Si(100)-(2×1):F with one F on each dimer atom, etch step (*Si)SiF3 + HF(g) → *SiH + SiF4(g) (HF breaking the last Si-Si back bond; once the site has reacted with 2 F2; Ge in place of one of the site's Si neighbours), 1.18 nm² cell by ωB97M-V//r2SCAN+rVV10 with a CCSD(T) cluster correction (remark: not checked against measurements) => initial-state adsorption energy E_ads (negative values indicate binding) -0.30 eV, reaction energy from the separated reactants to the separated products -1.44 eV, reaction energy from the separated reactants to the adsorbed products, before desorption -1.83 eV, energy change on desorption of the gaseous product 0.39 eV
α-cristobalite SiO2(101) with a single-silanol surface concentration of 4.9 × 10¹⁴ cm⁻², reaction O-Zr(C5H5)(NMe2)2* + H → O-Zr(C5H5)(NMe2)(NMeCH2)* + H2 (hydrogen abstraction by a radical; following O-H* + ZrCp(NMe2)3 → O-Zr(C5H5)(NMe2)2* + HNMe2; the grafted Zr is bonded to one O of the surface), 1.63 nm² cell by HSE06-D3(BJ)//r2SCAN+rVV10 (remark: not checked against measurements; no other adsorption site was searched) => initial-state adsorption energy ΔE_ads (negative if energetically favourable) 0.06 eV